Simulation summary

Calculations on the (10-11) surface of Sc4HfAl2 (R-3m) (8.2 Å film) with r²SCAN+SOC (remark: doubtful: it includes the strain energy of another functional's geometry) yield a γ_surf of 1.57 J m⁻².
With optB88-vdW, we obtain for the (110) face of Cu1 S1 Sc2 (#63) (10.5 Å film) (remark: doubtful: it includes the strain energy of another functional's geometry) a γ_surf of 1.66 J m⁻².
With r²SCAN, we obtain for the (100) face of Ir1 Zn8 (#139) (12.2 Å film) a γ_surf of 1.02 J m⁻².
Calculations on the (100) face of Cu1 Ni1 P2 Sr1 (#119) (10.0 Å film) with HSE06 (remark: doubtful: it includes the strain energy of another functional's geometry) yield a γ_surf of 1.04 J m⁻².
Calculations on the (110) face of Al1 Co2 Si1 (#123) (15.2 Å film) with PBEsol yield a γ_surf of 2.09 J m⁻².
Calculations on the (110) face of ordered SrMg0.5Zn0.5 (#123) (13.7 Å film) with LDA (remark: doubtful: it includes the strain energy of another functional's geometry) yield a γ_surf of 0.58 J m⁻².
Calculations on the (110) face of Ag3 Co1 Zn4 (#123) (10.1 Å film) with HISS (remark: doubtful: it includes the strain energy of another functional's geometry) yield a γ_surf of 1.26 J m⁻².
Calculations on the (001) surface of KCuS (Pnma) (15.5 Å film) with HISS (remark: doubtful: it includes the strain energy of another functional's geometry) yield a γ_surf of 0.37 J m⁻².